First-principles data

We ran DFT (PBE) on an ultrathin sheet of Pb2Sn2I3Br5 (remark: doubtful: the cells may differ in a second way, such as a distortion that only some of them made, so their differences needn't come from the stated change) and found that its ΔE_mix vs. isostructural 2D PbSnBr4 and 2D PbSnI4 is 1.643 meV/atom.